Calculations on MnTe2 in Pa-3 with rev-vdW-DF2 yield a density of states within about 0.4 eV of the Fermi level of 0.807 states/eV per atom, a spin polarisation near the Fermi level of -29.68 % and a largest spin moment on one atom of 3.288 μB. Measurements on MnTe2 (Pa-3) find an ordered moment of 5 μB (cubic, for Mn, 4.2 K).
Calculations on RuCoNi2Si8 in Cm with AM05 yield a density of states within about 0.4 eV of the Fermi level of 0.287 states/eV per atom.
With DFT-PBE, we obtain for Fe in I4/mmm (+1.12% shear strain between [110] and [001]) a density of states within about 0.4 eV of the Fermi level of 1.269 states/eV per atom, a largest spin moment on one atom of 1.571 μB, an energy relative to the unstrained cell of 0.744 meV/atom and a shear stress of 1.849 GPa. As measured, unstrained Fe (γ (fcc), Fm-3m) has an ordered moment of 0.7 μB (for Fe, approximate, metastable γ-Fe at low temperature).
Calculations on Ga5AlN5P in P3m1 (at 16 GPa) with DFT (LDA) yield a density of states within about 0.4 eV of the Fermi level of 0.063 states/eV per atom.
With DFT (LDA), we obtain for SbB5N6 in Amm2 (remark: doubtful) a density of states within about 0.4 eV of the Fermi level of 0.230 states/eV per atom.
Calculations on RbVMnO6 in Imma with DFT (LDA) yield a density of states within about 0.4 eV of the Fermi level of 0.426 states/eV per atom, a spin polarisation near the Fermi level of 74.51 % and a largest spin moment on one atom of 0.813 μB.
With DFT (LDA), we obtain for IrPt2Ni5Si8 in Pm (-1.2% biaxial strain in the (001) plane) a density of states within about 0.4 eV of the Fermi level of 0.260 states/eV per atom.
Calculations on Fe7Co6Ni in P2/m (-0.5% biaxial strain in the (001) plane) with DFT-PBE yield a density of states within about 0.4 eV of the Fermi level of 0.810 states/eV per atom, a spin polarisation near the Fermi level of -62.36 %, a largest spin moment on one atom of 2.813 μB, an energy relative to the unstrained cell of 0.528 meV/atom and a mean in-plane stress, positive in tension of -1.316 GPa.
With DFT-PBE, we obtain for Ta4TiNbC2N4 in P3m1 a density of states within about 0.4 eV of the Fermi level of 0.450 states/eV per atom and a spin polarisation near the Fermi level of 5.59 %.
Calculations on V4AlC3 MAX phase in P63/mmc with DFT-PBEsol yield a density of states within about 0.4 eV of the Fermi level of 0.415 states/eV per atom.
Calculations on Ge2Si5C5 in P3m1 (at 2 GPa) with r2SCAN+rVV10 yield a density of states within about 0.4 eV of the Fermi level of 0.197 states/eV per atom.
Calculations on As8Te9 in R-3m (-0.5% biaxial strain in the (0001) plane) with PBE+D4 yield a density of states within about 0.4 eV of the Fermi level of 0.182 states/eV per atom.